Crystal  System  Theory  Remark  Solution energy (taking up hexagonal Nd2O3 and giving off monoclinic ZrO2) [eV per Nd]
substrate-free ZrO₂ film 6 cation layers thick, cut parallel to the (101) plane of the tetragonal P42/nmc crystal  planes indexed in a 3.6 × 3.6 × 5.2 Å lattice, bare surfaces, 2 neodymium replacing zirconium and 1 oxygen vacancy per 45 Å² cell, dopants in the middle of the film  one-shot HSE06 on r2SCAN+rVV10 orbitals and geometries  not checked against measurements; the doped film is only metastable; includes a rearrangement of a face  -0.182